Simulation summary

Crystal, Space group, Case, Theory, Remark, Result
Si–N bond cleavage by HF together with H3O⁺ in the silicon nitride cluster model SiF3-NHSi(OH)3 in aqueous solution, -, "3 extra explicit H2O, [preassociated etchant] = 1 M, associative mechanism", PBE0-D3(BJ)/SMD//B3LYP-D4, this method missed its lab check, Gibbs free energy change for forming the third intermediate (adduct) from the isolated reactants at 25 °C -21.3 kJ/mol; free energy of the fourth transition state (Si–N bond breaking with hydrogen transfer) with respect to the isolated reactants at 25 °C 11.6 kJ/mol; G(product complex) − G(separated reactants) at 25 °C -48.7 kJ/mol
GaN (P63mc) with Zn on 1.39% of the Ga sites (6.1×10²⁰ cm⁻³), -, "periodic array of neutral dopants, at the undoped r2SCAN lattice, no spin-orbit coupling", TASK on r2SCAN geometries, not checked against measurements, spectral weight of the unfolded band at the Fermi surface 61 %; site-projected band weight on Zn (Fermi surface) 6.1 %; wavefunction weight of the undoped band on the replaced atom at k_F 0.3 %
EI fragmentation Zr(GeH3)Cl3 + e⁻ → [GeH3]⁺ + ZrCl3 + 2e⁻ (gas phase), -, -, r2SCAN-D4//ωB97X-D3(BJ), not checked against measurements, thermodynamic energy threshold E_thr at 0 K 10.43 eV
shorted FeCAP made of (001)-oriented Pca21 Hf0.5Zr0.5O2 and Mo(110) electrodes, -, "8 cation planes thick, ordered alloy, bcc Mo strained to fit the film, abrupt single-domain model, polarization counted from cubic fluorite, polarized from bottom to top, with one O vacancy in the outermost layer at the top interface, one per 79 Å², neutral cell, planes counted from the interface that the polarization points away from", r2SCAN+rVV10, not checked against measurements, PDOS of cation plane 7 at the Fermi level 0.0088 per eV per cation; PDOS of cation plane 8 at the Fermi level 0.18 per eV per cation
cubic tantalum, Im-3m, under [111] uniaxial compressive stress, DFT-PBEsol, past the first instability in r2SCAN, true compressive stress at 22% compression 150.0 GPa; true compressive stress at 24% compression 189.5 GPa; true compressive stress at 26% compression 239.6 GPa; true compressive stress at 28% compression 297.7 GPa; true compressive stress at 30% compression 378.2 GPa
HfZrO4, Pc, "Ga on Hf's site next to interstitial H, polar orthorhombic phase, Hf and Zr in alternate (001) planes, charge 0, atom: O with 1 H at 0.98 Å, 1 Ga at 2.04 Å, 1 Hf at 2.36 Å and 1 Zr at 2.38 Å, 1.0 Å from the defect", PBEsol ΔSCF on r2SCAN geometries, such values missed their lab check, ΔE_B(O 1s) relative to the same site in the perfect lattice 1.69 eV; O 1s binding energy minus its site-averaged value in the defect-free lattice 1.46 eV
amorphous HfO2 film on amorphous InGaZn4O7, -, "O atom (bonded to 1 Ga at 1.85 Å, 1 Zn at 1.96 Å and 1 In at 2.17 Å; 2.3 Å into the amorphous InGaZn4O7 from the interface) in a stack", HSE06 ΔSCF, atoms' shifts narrowly missed their lab check; one small model of the interface, ΔBE(O 1s) vs. the amorphous InGaZn4O7 interior mean 0.04 eV
HfCl4 adsorbed on a bare CoSi2(111) slab with a Si-Co-Si surface trilayer, -, "non-dissociative adsorption, θ = 0.91 nm⁻²", rev-vdW-DF2, "not checked against measurements; at best metastable, as a reacted form is lower in r2SCAN+rVV10", adsorption energy E_ads (negative = exothermic) -0.89 eV